compound, symmetry, system, functional, remark, result
triclinic Ge2Si, P1, "C on the Ge site (C(Ge)) (site 2 of 8), on 1 of 16 sublattice sites", PBEsol, -, substitution energy 1.80 eV
monoclinic TiMo2S3Se3, Cm, "sheet, 1-layer", HSE06+D3, -, calculated minimum direct energy gap 0.893 eV
hexagonal Au2Bi3, P6_3/mmc, -, r2SCAN+SOC, doubtful, density of electronic states g(E) within roughly 0.2 eV on either side of the Fermi level 0.437 states/eV per atom
(100) tetragonal ScHfSn surface, P4/nmm, 6.3 Å slab, r2SCAN+SOC, -, density of electronic states g(E) within roughly 0.2 eV on either side of the Fermi level 1.148 states/eV per atom
monoclinic NaLa2TlS4, P2/m, -, PET-OMat-S (machine-learned potential), -, polycrystalline shear modulus in the Voigt-Reuss-Hill approximation 20.30 GPa; aggregate Young's modulus Y (VRH) 51.85 GPa; Poisson's ratio νH in the Hill approximation 0.277; longitudinal wave velocity of the polycrystalline aggregate 3.752 km/s; polycrystalline shear wave velocity 2.083 km/s; elastic Debye temperature θD 227.2 K
TaPtZn2, P4mm, "Mn substituting for Ta, 1 in 8", r²SCAN, -, lattice constant a 2.852 Å; lattice constant c 7.321 Å; average distance from the impurity site to the 12 nearest atoms 2.789 Å; change in cell volume per atom -0.429 %
monoclinic VMo4GeSi2, C2/c, "Al on the Ge site (Al(Ge)), on 1 of 4 sublattice sites", HSE06, -, density of electronic states g(E) within roughly 0.4 eV on either side of the Fermi level 0.416 states/eV per atom
orthorhombic Ca2Ni4ZnP3, C222, -, HSE12s, -, density of electronic states g(E) within roughly 0.4 eV on either side of the Fermi level 0.345 states/eV per atom
monoclinic Ta4WSe10, Cm, "sheet, 2L", r2SCAN+D3(BJ), -, nearest-neighbor distance averaged over all atoms 2.569 Å; vertical height h between the lowest and highest atoms 9.881 Å; average interlayer spacing 6.456 Å
monoclinic Ca3HfSn2N6, C2/m, -, r²SCAN, -, D_calc 6.535 g/cc; nearest-neighbor distance averaged over all atoms 2.298 Å; lattice constant a 5.714 Å; lattice parameter b 9.895 Å; lattice constant c 5.891 Å; β (conventional cell) 108.9 degrees
rhombohedral Ti2CoCuAl4, R-3m, "neutral Cu-on-Ti antisite (Cu(Ti)), 32-atom simulation cell, with respect to the elemental phases", rev-vdW-DF2, doubtful: it includes the strain energy of another functional's geometry, formation energy E_f -1.38 eV
(010) monoclinic KTlO surface, C2/m, 3.6 Å slab, r²SCAN, -, IP 4.29 eV